Computed values

DD-RSH-CAM with spin-orbit coupling gives KNaNb2O6 (potassium sodium niobate) (R3, #146) a calculated smallest vertical gap relative to the band gap Eg, both from DD-RSH-CAM of 0.00 eV.

DD-RSH-CAM with spin-orbit coupling predicts that CsAgCdSe2 (Cmme, #67) has a calculated smallest vertical gap relative to the band gap Eg, both from DD-RSH-CAM of 0.35 eV.

DD-RSH-CAM with spin-orbit coupling predicts that CsBiS2 (R-3m, #166) has a calculated smallest vertical gap relative to the band gap Eg, both from DD-RSH-CAM of 0.41 eV.

DD-RSH-CAM with spin-orbit coupling gives CdSnSiS4 (I-4, #82) a calculated smallest vertical gap relative to the band gap Eg, both from DD-RSH-CAM of 0.15 eV.

DD-RSH-CAM with spin-orbit coupling gives YAlGeO5 (Pbam, #55) a calculated smallest vertical gap relative to the band gap Eg, both from DD-RSH-CAM of 0.00 eV.

DD-RSH-CAM with spin-orbit coupling predicts that Cs2CdI2Cl2 (I4/mmm) has a calculated smallest vertical gap relative to the band gap Eg, both from DD-RSH-CAM of 0.00 eV.

DD-RSH-CAM with spin-orbit coupling predicts that Li8SnO6 (octalithium stannate) (R-3, #148) has a calculated smallest vertical gap relative to the band gap Eg, both from DD-RSH-CAM of 0.01 eV.

DD-RSH-CAM with spin-orbit coupling gives Pb2ScSbO6 (lead scandium antimonate) (R3, #146) a calculated smallest vertical gap relative to the band gap Eg, both from DD-RSH-CAM of 0.00 eV.

DD-RSH-CAM predicts that cubic sodium thiophosphate has a calculated smallest vertical gap relative to the band gap Eg, both from DD-RSH-CAM of 0.00 eV.

DD-RSH-CAM with spin-orbit coupling predicts that CuInCl4 (I-4) has a calculated smallest vertical gap relative to the band gap Eg, both from DD-RSH-CAM of 0.00 eV.

DD-RSH-CAM with spin-orbit coupling predicts that weberite-type La3TaO7 (Cmcm) has a calculated smallest vertical gap relative to the band gap Eg, both from DD-RSH-CAM of 0.06 eV.

DD-RSH-CAM with spin-orbit coupling gives Mg2SnCl6 (P-31m, #162) a calculated smallest vertical gap relative to the band gap Eg, both from DD-RSH-CAM of 0.00 eV.

DD-RSH-CAM with spin-orbit coupling predicts that ordered Cs0.5Li0.5Br (P4/nmm, #129) has a calculated smallest vertical gap relative to the band gap Eg, both from DD-RSH-CAM of 0.16 eV.

DD-RSH-CAM with spin-orbit coupling predicts that PbCO3 (lead carbonate) (R3m, #160) has a calculated smallest vertical gap relative to the band gap Eg, both from DD-RSH-CAM of 0.08 eV.

DD-RSH-CAM with spin-orbit coupling predicts that Ruddlesden-Popper barium orthoplumbate has a calculated smallest vertical gap relative to the band gap Eg, both from DD-RSH-CAM of 0.84 eV.

DD-RSH-CAM with spin-orbit coupling predicts that CsBiSe2 (R-3m) has a calculated smallest vertical gap relative to the band gap Eg, both from DD-RSH-CAM of 0.34 eV.

DD-RSH-CAM with spin-orbit coupling gives InGaPS (P-3m1) a calculated smallest vertical gap relative to the band gap Eg, both from DD-RSH-CAM of 0.04 eV.

DD-RSH-CAM with spin-orbit coupling gives orthorhombic CsAgCl2 a calculated smallest vertical gap relative to the band gap Eg, both from DD-RSH-CAM of 0.43 eV.

DD-RSH-CAM with spin-orbit coupling predicts that KBrCl2 (Pa-3, #205) has a calculated smallest vertical gap relative to the band gap Eg, both from DD-RSH-CAM of 0.04 eV.

DD-RSH-CAM with spin-orbit coupling gives CsRbBr5Cl (Pmn21) a calculated smallest vertical gap relative to the band gap Eg, both from DD-RSH-CAM of 0.08 eV.

DD-RSH-CAM with spin-orbit coupling gives CsTl7(TeO3)4 (P1, #1) a calculated smallest vertical gap relative to the band gap Eg, both from DD-RSH-CAM of 0.08 eV.

DD-RSH-CAM predicts that Li3PS4 (lithium thiophosphate) (Cm, #8) has a calculated smallest vertical gap relative to the band gap Eg, both from DD-RSH-CAM of 0.17 eV.

DD-RSH-CAM gives delta-aluminum oxyhydroxide (Pmn21, #31) a calculated smallest vertical gap relative to the band gap Eg, both from DD-RSH-CAM of 0.00 eV.

DD-RSH-CAM with spin-orbit coupling gives SrGa2AsH2 (Cm) a calculated smallest vertical gap relative to the band gap Eg, both from DD-RSH-CAM of 0.00 eV.

DD-RSH-CAM with spin-orbit coupling predicts that CaGeN2 (I-42d) has a calculated smallest vertical gap relative to the band gap Eg, both from DD-RSH-CAM of 0.00 eV.

DD-RSH-CAM with spin-orbit coupling gives RbICl2 (rubidium dichloroiodide) (R-3m, #166) a calculated smallest vertical gap relative to the band gap Eg, both from DD-RSH-CAM of 0.38 eV.

DD-RSH-CAM with spin-orbit coupling predicts that Li4AgCl5 (C2/m) has a calculated smallest vertical gap relative to the band gap Eg, both from DD-RSH-CAM of 0.45 eV.

DD-RSH-CAM with spin-orbit coupling predicts that ordered NaBr0.8Cl0.2 (R-3m, #166) has a calculated smallest vertical gap relative to the band gap Eg, both from DD-RSH-CAM of 0.00 eV.

DD-RSH-CAM with spin-orbit coupling gives Sr3Au2O6 (Pmmm) a calculated smallest vertical gap relative to the band gap Eg, both from DD-RSH-CAM of 0.00 eV.

DD-RSH-CAM with spin-orbit coupling predicts that Ba2Ag2Te3 (R-3m) has a calculated smallest vertical gap relative to the band gap Eg, both from DD-RSH-CAM of 0.27 eV.

DD-RSH-CAM with spin-orbit coupling predicts that Cd2SbP2Br (C2/c, #15) has a calculated smallest vertical gap relative to the band gap Eg, both from DD-RSH-CAM of 0.34 eV.

DD-RSH-CAM with spin-orbit coupling predicts that Cd4N2Te (R3, #146) has a calculated smallest vertical gap relative to the band gap Eg, both from DD-RSH-CAM of 0.10 eV.